{"compound": "ScFeGa5 intermetallic", "space_group": "P4/mmm", "method": "PET-OMat-S (machine-learned potential)", "lowest optical phonon frequency at Γ (imaginary shown as negative) [cm-1]": 90.88}
{"compound": "HfTaNbC2 (hafnium tantalum niobium carbide)", "space_group": "Imm2", "system": "biaxially strained by +2% in the (001) plane, cell otherwise fixed", "method": "r2SCAN", "lowest optical phonon frequency at Γ (imaginary shown as negative) [cm-1]": 114.4}
{"compound": "Ga3K3S3Te2Se", "space_group": "P31m", "method": "r2SCAN", "density of states within about 0.4 eV of the Fermi energy [states/eV per atom]": 0.784}
{"compound": "Os2S5 (osmium sulfide)", "space_group": "C2/m", "method": "r2SCAN", "remark": "doubtful", "density of states within about 0.2 eV of the Fermi energy [states/eV per atom]": 0.339}